Simulation summary

* Pb3Nb2O8 in R-3m, #166, keeping the Ba3Nb2O8 lattice: DD-RSH-CAM calculated bandgap energy 5.16 eV; vs measured: unstrained Pb3Nb2O8 (phase not stated): band gap = 2.72 eV